DFT results

o-hafnium oxide (Pca2$_1$), nearest-neighbor Mg$_{Hf}$–Mg$_{Hf}$ pair, charge -1, spin 1/2, about C1 symmetry by PBEsol on HSE06 geometries (remark: this charge is never the stable one; the electron may be partly the host's own) -> sum of Hf atomic spin populations 0.00 electrons, sum of Mg atomic spin populations 0.01 electrons, sum of O atomic spin populations 0.99 electrons